MoZn6 in Fm-3m by DFT-r2SCAN -> mass density 7.327 g/cm3, average nearest-neighbour interatomic distance 2.694 Å, length of lattice vector a 7.621 Å, ⟨d_NN⟩ (Mo site, 12-fold coordination) 2.694 Å
AlBi7Ga6 in R3m by DFT-r2SCAN -> mass density 7.051 g/cm3, average nearest-neighbour interatomic distance 2.751 Å, length of lattice vector a 4.499 Å, lattice parameter c 76.90 Å, ⟨d_NN⟩ (Bi site, 4-fold coordination) 2.752 Å
MoO6Sr3 in C2/m by DFT-HSE06 -> mass density 5.104 g/cm3, average nearest-neighbour interatomic distance 2.086 Å, lattice parameter c 5.966 Å, angle β between the conventional lattice vectors a and c 123.4 degrees, mean first-shell distance at the Sr site 2.506 Å
Be2Cd3SeTe4 in I-4m2 by DFT-r2SCAN -> mass density 5.499 g/cm3, average nearest-neighbour interatomic distance 2.619 Å, length of lattice vector a 4.262 Å, lattice parameter c 31.40 Å, ⟨d_NN⟩ (Be site, 4-fold coordination) 2.453 Å
Hf4PSi in I422 by DFT-r2SCAN -> mass density 11.86 g/cm3, average nearest-neighbour interatomic distance 2.703 Å, length of lattice vector a 6.451 Å, lattice parameter c 5.199 Å, ⟨d_NN⟩ (Si site, 10-fold coordination) 2.724 Å
Bi3KMg4 in P4/mmm by DFT-PBEsol -> mass density 5.040 g/cm3, average nearest-neighbour interatomic distance 3.045 Å, length of lattice vector a 4.753 Å, lattice parameter c 11.13 Å, mean first-shell distance at the Bi site 2.964 Å
Ti2Co2Ag in Immm by DFT-r2SCAN (remark: doubtful) -> mass density 7.416 g/cm3, average nearest-neighbour interatomic distance 2.347 Å, length of lattice vector a 4.259 Å, cell length b 5.048 Å, lattice parameter c 6.696 Å, ⟨d_NN⟩ (Ag site, 4-fold coordination) 2.572 Å
B2GaP3 in P3m1 by DFT-r2SCAN -> mass density 3.556 g/cm3, average nearest-neighbour interatomic distance 2.024 Å, length of lattice vector a 3.413 Å, lattice parameter c 8.529 Å, ⟨d_NN⟩ (Ga site, 4-fold coordination) 2.248 Å